crystal; symmetry; case; method; result
ordered KO3I0.5Br0.5; R3m, no. 160; -; DFT (PBEsol); electron band mass 0.51 mₑ
Co2 Ga2 Sr1; -; (100) film, about 10 Å thick; DFT-LDA; WF 3.33 eV
Ag1 As1 O3; C2/m, no. 12; (110) surface plane, 12.2 Å film; TASK; electron affinity χ 4.37 eV
B1 Mg2; C2/m, no. 12; -; rMS-RPBEl; density of electronic states g(E) within roughly 0.2 eV on either side of the Fermi level 0.306 states/eV per atom